First-principles data

amorphous InGaZnO4, O atom (bonded to 2 In, 1 Ga and 1 Zn; to 2 In and 2 Ga without the defect; 2.80 Å from the defect) at an O vacancy holding one H (charge -1; as H on metal; the missing O was bonded to 1 In and 2 Ga; nearest metals Ga at 1.5 Å, Zn at 1.6 Å, Zn at 2.3 Å, Ga at 2.5 Å and Ga at 3.0 Å)
functional: HSE06 on r²SCAN geometries
remark: such values missed their lab check; a learned potential made the glass; metals trap two of the electrons, and in HSE06 such forms are almost never as stable as charge +1
quadrupole coupling C_Q of ¹⁷O: 3.88 MHz